Calculated properties

a-InGaZnO$_{4}$ (cooling rate 3 K/ps), O atom (bonded to 1 Ga and 3 Zn; 2.08 Å from the defect) at interstitial H (charge -1; as a hydroxyl; nearest metals Ga at 2.4 Å, Ga at 2.5 Å, Zn at 2.5 Å, Ga at 2.8 Å and In at 2.8 Å)
functional: HSE06 on r2SCAN geometries
remark: such values missed their lab check; a learned potential made the glass; the structure isn't a minimum in HSE06; metals trap two of the electrons, and in HSE06 such forms are almost never as stable as charge +1; includes a lasting rearrangement of the glass
quadrupole coupling C_Q of ¹⁷O: -2.70 MHz

a-InGaZnO (In:Ga:Zn = 1:1:2), O atom (bonded to 3 In and 1 Zn; 2.59 Å from the defect) at interstitial H (charge -1; as H on metal; nearest metals Zn at 1.7 Å, Zn at 1.9 Å, In at 2.2 Å, Zn at 2.7 Å and Ga at 3.5 Å)
functional: LAK on r2SCAN geometries
remark: such values missed their lab check; a learned potential made the glass; usually not the lowest form at this charge
quadrupole coupling C_Q of ¹⁷O: -2.50 MHz